First-principles data

The (11-20) surface of Ba2SnTe3 (space group P-3m1) (4.8 Å film) was studied in PBEsol, where its ionization potential equals 4.1 eV.
Within HISS, the (010) surface of SrCuInS3 (space group P21/m) (7.8 Å film) is found to have an ionization potential of 6.0 eV.
Within HISS, K2TeBr4I2(001) (space group C2/m) (12.9 Å slab) is found to have an ionization potential of 6.6 eV.
Within HSE06, AuLaO(11-20) (space group R-3m) (6.1 Å slab) is found to have an ionization potential of 3.7 eV.
Within r2SCAN, In2CuPSe2(100) (space group I-4m2) (8.2 Å slab) is found to have an ionization potential of 4.7 eV.
Within HSE06, CrLiRb2I6(10-10) (space group P-3m1) (13.6 Å slab) is found to have an ionization potential of 5.9 eV.
Within r2SCAN+D3(BJ), a two-dimensional crystal of PtSSe (space group Pm) (2-layer-thick film) is found to have an ionization potential of 5.6 eV.
The (010) surface of Cd5SSe2Te2 (space group Cm) (6.6 Å film) was studied in mBEEF, where its ionization potential equals 5.9 eV.
TiZrO4(001) (space group C2/m) (14.4 Å slab) was studied in HSE06, where its ionization potential equals 7.3 eV.
Within PBEsol, MnCaOS(100) (space group Cmc21) (9.4 Å slab) (remark: not the ground state) is found to have an ionization potential of 3.4 eV.
Within r2SCAN+rVV10, InZnMoF6(11-20) (space group P312) (8.2 Å slab) is found to have an ionization potential of 5.0 eV.
Within LDA, a sheet of SnPt3S8 (space group P2/m) (2 layers) is found to have an ionization potential of 6.3 eV.
Within LDA, In2PBi(110) (space group I-42d) (6.7 Å slab) is found to have an ionization potential of 4.8 eV.
Te substituting for Se (site 1 of 2) in a sheet of Ge4SSe3 (16.7% Te) was studied in HLE17, where its ionization potential equals 5.6 eV.
Within rVV10, a two-dimensional crystal of CdI2-type SiS2 (space group P-3m1) (3-layer-thick film) is found to have an ionization potential of 6.6 eV.
ZnCd4Se5(11-20) (space group R3m) (4.2 Å slab) was studied in HSE06, where its ionization potential equals 6.3 eV.